- V2NiSi2 [Immm]: HSE06 volume 12 Å³/atom
- TaCrIr10 [C2/m]: r2SCAN+rVV10 net moment 0.1 μB/atom
- RbSrBi [P4/nmm]: r2SCAN+D4 volume 48 Å³/atom
- TiAuGa [F-43m]: evGW@r2SCAN calculated band gap 0.8 eV
- KTlI2 [R3m]: PBEsol volume 42 Å³/atom
- BeHg2Zn2Se5 [I-4m2]: PBEsol energy of formation -0.5 eV/atom
- CdGe3I8 [R-3m]: LDA hole mass (harmonic mean over directions) 1.097 m_e, shear modulus (Hill average) 9.81 GPa, Young's modulus (Hill average) 25.13 GPa, elastic constant C11 43.30 GPa, elastic constant C12 14.09 GPa, elastic constant C13 9.76 GPa
- HfZr3N2 [Amm2]: HSEsol calculated band gap 0.0 eV
- Fe2CoPtNi2 [P4mm], -1.6% biaxial strain parallel to (110): r2SCAN lowest optical phonon at the zone centre (negative if imaginary) -289.9 cm⁻¹
- SrLu2S2H4 [I4/mmm]: PBEsol energy of formation -1.2 eV/atom
- NaH2N [P-421m]: LDA lowest optical phonon at the zone centre (negative if imaginary) 158.3 cm⁻¹
- rhombohedral BiAlO3, [1-100], [11-20] shear strain component = +4.5%: PET-MAD-S 1.6 (machine-learned potential) energy relative to the unstrained cell 6.997 meV/atom, shear stress 4.511 GPa